formula, system, theory, remark, result
InGaZnO4 in a low-density amorphous state at 4.75 g/cm³, "In atom (bonded to 6 O at 2.09 to 2.48 Å), quenched structure 2, no defects", r2SCAN with semicore states, "such values missed their lab check, which had only other elements; a learned potential made the glass", quadrupole coupling C_Q of ¹¹⁵In -221 MHz
"In-Ga-Zn oxide (amorphous, 10:1:1 metal atomic ratio)", "In atom (with a share of the trapped electrons; neighbours O at 2.11, 2.14, 2.24, 2.29 and 2.31 Å; nearest metal In at 2.88 Å; 1.91 Å from the defect) at an O vacancy (charge 0; the missing O was bonded to 3 In; nearest metals In at 1.3 Å, In at 1.9 Å, In at 2.5 Å, In at 3.6 Å and In at 3.6 Å)", LAK on r2SCAN geometries, "such values missed their lab check, which had only other elements; a learned potential made the glass; includes a lasting rearrangement of the glass", quadrupole coupling C_Q of ¹¹⁵In -204 MHz; field-gradient asymmetry η 0.70
"In-Ga-Zn oxide (amorphous, 2:1:1 metal atomic ratio)", "In atom (bonded to 6 O; 3.62 Å from the defect) at an O vacancy holding one H (charge -1; as H on metal; the missing O was bonded to 2 In and 2 Zn; nearest metals Zn at 1.5 Å, In at 2.1 Å, In at 2.2 Å, Zn at 2.4 Å and In at 3.4 Å)", r2SCAN, "such values missed their lab check, which had only other elements; a learned potential made the glass; it may ionize in a larger cell; metals trap two of the electrons, and in HSE06 such forms are almost never as stable as charge +1", quadrupole coupling C_Q of ¹¹⁵In 209 MHz; field-gradient asymmetry η 0.86